Calculated properties

LAK on r2SCAN geometries run on low-density a-InGaZnO4 model with ρ = 5.24 g·cm⁻³, H atom (neighbours Zn at 1.72 Å (which has 3 O), In at 1.93 Å (4 O); nearest O at 2.87 and 2.87 Å) at an O vacancy holding two H (charge 0; as two H on metals; the missing O was bonded to 2 In and 2 Zn; nearest metals Zn at 2.1 Å, In at 2.2 Å, Zn at 2.6 Å, In at 3.2 Å and Ga at 3.4 Å) (remark: such values missed their lab check, which had only other elements; a learned potential made the glass; includes a lasting rearrangement of the glass) finished: ²H quadrupolar coupling constant (C_Q) = 0.061 MHz, quadrupolar asymmetry parameter ηQ = 0.20
r2SCAN run on a-In–Ga–Zn–O with cation ratio In:Ga:Zn = 1:3:2, H atom (of a hydroxyl; nearest O at 0.981 and 1.85 Å; its O has Zn at 1.99 Å (which has 4 O), Ga at 2.10 Å (5 O)) at interstitial H (charge -1; as a hydroxyl; nearest metals Zn at 2.3 Å, Ga at 2.4 Å, Ga at 2.4 Å, In at 2.8 Å and In at 3.2 Å) (remark: such values missed their lab check, which had only other elements; a learned potential made the glass; metals trap two of the electrons, and in HSE06 such forms are almost never as stable as charge +1; includes a lasting rearrangement of the glass) finished: ²H quadrupolar coupling constant (C_Q) = 0.242 MHz, quadrupolar asymmetry parameter ηQ = 0.08
HSE06 on r2SCAN geometries run on a-In–Ga–Zn–O with cation ratio In:Ga:Zn = 5:1:6, H atom (neighbours Zn at 1.62 Å (which has 3 O), In at 2.04 Å (5 O); nearest O at 2.71 and 2.83 Å) at interstitial H (charge -1; as H on metal; nearest metals Zn at 1.6 Å, In at 2.0 Å, Zn at 3.0 Å, Ga at 3.1 Å and Zn at 3.2 Å) (remark: such values missed their lab check, which had only other elements; a learned potential made the glass; usually not the lowest form at this charge) finished: ²H quadrupolar coupling constant (C_Q) = 0.071 MHz, quadrupolar asymmetry parameter ηQ = 0.14
r2SCAN run on amorphous In-Ga oxide (In:Ga = 3:1), H atom (neighbours In at 1.78 Å (which has 5 O), In at 2.36 Å (5 O); nearest O at 2.54 and 2.67 Å) at an O vacancy holding one H (charge -1; as H on metal; the missing O was bonded to 3 In and 1 Ga; nearest metals Ga at 1.3 Å, In at 1.7 Å, In at 2.6 Å, In at 2.6 Å and In at 3.7 Å) (remark: such values missed their lab check, which had only other elements; a learned potential made the glass; metals trap two of the electrons, and in HSE06 such forms are almost never as stable as charge +1) finished: ²H quadrupolar coupling constant (C_Q) = 0.056 MHz, quadrupolar asymmetry parameter ηQ = 0.09
HSE06 on r2SCAN geometries run on a-In–Ga–Zn–O with cation ratio In:Ga:Zn = 5:1:3, H atom (neighbours Zn at 1.71 Å (which has 3 O), In at 1.90 Å (5 O); nearest O at 2.58 and 2.63 Å) at interstitial H (charge -1; as H on metal; nearest metals Zn at 1.7 Å, In at 1.9 Å, In at 2.9 Å, Zn at 3.1 Å and In at 3.5 Å) (remark: such values missed their lab check, which had only other elements; a learned potential made the glass; usually not the lowest form at this charge; includes a lasting rearrangement of the glass) finished: ²H quadrupolar coupling constant (C_Q) = 0.055 MHz, quadrupolar asymmetry parameter ηQ = 0.43
LAK on r2SCAN geometries run on amorphous In-Ga-Zn oxide (In:Ga:Zn = 3:1:2), H atom (of a hydroxyl; nearest O at 0.967 and 2.27 Å; its O has Zn at 1.99 Å (which has 5 O), In at 2.21 Å (6 O), In at 2.45 Å (6 O)) at interstitial H (charge +1; as a hydroxyl; nearest metals Zn at 2.5 Å, Ga at 2.5 Å, In at 2.6 Å, In at 2.8 Å and In at 2.9 Å) (remark: such values missed their lab check, which had only other elements; a learned potential made the glass) finished: ²H quadrupolar coupling constant (C_Q) = 0.293 MHz, quadrupolar asymmetry parameter ηQ = 0.03
r2SCAN run on amorphous In-Ga-Zn oxide (In:Ga:Zn = 1:1:2), H atom (of a hydroxyl; nearest O at 0.986 and 1.91 Å; its O has Ga at 2.07 Å (which has 5 O), In at 2.21 Å (6 O), In at 2.46 Å (5 O)) at interstitial H (charge -1; as a hydroxyl; nearest metals Ga at 2.5 Å, In at 2.7 Å, Ga at 2.8 Å, In at 3.0 Å and Zn at 3.1 Å) (remark: such values missed their lab check, which had only other elements; a learned potential made the glass; the structure isn't a minimum in HSE06; metals trap two of the electrons, and in HSE06 such forms are almost never as stable as charge +1; includes a lasting rearrangement of the glass) finished: ²H quadrupolar coupling constant (C_Q) = 0.236 MHz, quadrupolar asymmetry parameter ηQ = 0.04
HSE06 on r2SCAN geometries run on amorphous Ga-Zn mixed oxide with a molar Ga-to-Zn ratio of 1:1, H atom (neighbours Zn at 1.58 Å (which has 3 O); nearest O at 2.48 and 2.55 Å) at interstitial H (charge -1; as H on metal; nearest metals Zn at 1.6 Å, Ga at 2.2 Å, Ga at 2.4 Å, Ga at 2.9 Å and Ga at 3.0 Å) (remark: such values missed their lab check, which had only other elements; a learned potential made the glass; usually not the lowest form at this charge) finished: ²H quadrupolar coupling constant (C_Q) = 0.067 MHz, quadrupolar asymmetry parameter ηQ = 0.24